Calculated properties

When ordered Cd0.5Zn0.5S (space group P3m1) (P3m1-ordered, unlike-pair fraction 12%) is calculated with DFT-LDA, the energy relative to the P3m1 order with 25% unlike pairs is -0.451 meV/atom.
When PtSSe (space group P-3m1) (P-3m1 order with 12% unlike pairs) is calculated with PBE+D3(BJ), the energy relative to the P3m1 order with 25% unlike pairs is -1.529 meV/atom.
When ordered GaTe0.25Se0.5S0.25 (space group P3m1) (P3m1-ordered, unlike-pair fraction 0%) is calculated with PBE+D4 (remark: doubtful: it includes the strain energy of another functional's geometry), the energy relative to the P3m1 order with 25% unlike pairs is 0.126 meV/atom.
We ran PET-MAD-S 1.6+D3(BJ) (machine-learned potential) on HfSSe (space group P-3m1) (P-3m1 order with 38% unlike pairs) and found that its energy relative to the P3m1 order with 25% unlike pairs is 0.658 meV/atom.